According to full matrix elements in PBEsol, on HSE06's bands, cubic BAs (F-43m) (carriers: electrons) has an electron mobility μ<sub>e</sub> (full matrix elements) of 1600 cm²/Vs.
According to full matrix elements in PBEsol, on HSE06's bands, Cd3ZnTe4 (I-42m) has an electron mobility μ<sub>e</sub> (full matrix elements) of 1500 cm²/Vs and a hole mobility calculated with full matrix elements of 140 cm²/Vs.
At the full matrix elements in PBEsol, on HSE06's bands level, InGa<sub>3</sub>N<sub>4</sub> (P6<sub>3</sub>mc, hexagonal) shows an electron mobility μ<sub>e</sub> (full matrix elements) of 1900 cm²/Vs.
According to full matrix elements in PBEsol, on HSE06's bands, SiBCP (P3m1) (carriers: electrons) has an electron mobility μ<sub>e</sub> (full matrix elements) of 1400 cm²/Vs.